First-principles data

At the r²SCAN level, WMo2NiB3 [Cmcm] shows a shear modulus of 205 GPa and a Young's modulus of 510 GPa.